Calculated properties

## trigonal SnSi3 (P-3m1, #164)
PET-OMat-S (machine-learned potential) results
remark: without LO-TO splitting
highest zone-center phonon: 459 cm-1